Computed values

compound & space group & case & theory & average nearest-neighbour interatomic distance [Å] & shortest bond length from Na to its first coordination sphere [Å] & maximum first-shell Na–neighbour separation r$_{max}$ [Å] \\
\hline
monoclinic Na1 Sb2 Se4 Tl1 & C2/m, monoclinic & +2% uniaxial strain along [001], other dimensions held & PBEsol & 2.866 & 3.052 & 3.054 \\